Simulation summary

When the (100) surface plane of monoclinic AgCu<sub>2</sub>Al<sub>3</sub> [C2, #5] (d<sub>slab</sub> = 6.8 Å) is calculated with DFT (PBEsol) (remark: doubtful), the N(E) within ~0.2 eV of E<sub>F</sub> is 0.375 states/eV per atom.

We ran DFT (PBE) on the (100) surface plane of nadorite (PbSbO<sub>2</sub>Cl) (d<sub>slab</sub> = 8.5 Å) and found that its avg. NN distance r<sub>NN</sub> is 2.330 Å, its film thickness (nucleus to nucleus) is 8.190 Å and its shortest interatomic distance d<sub>min</sub> is 1.985 Å.